Computed values

formula; space group; case; functional; N(E) within ~0.4 eV of EF [states/eV per atom]
tetragonal Ba3Ge2Te6; I4/mmm, #139; neutral tellurium vacancy (6-fold site), 33-atom supercell; MS-B86bl; 0.174